Computed values

With DFT-r2SCAN, we obtain for Zn5Al [Amm2] a R(450 nm) of 85 %, a R(550 nm) of 83 %, a R(633 nm) of 81 % and a R(650 nm) of 81 %.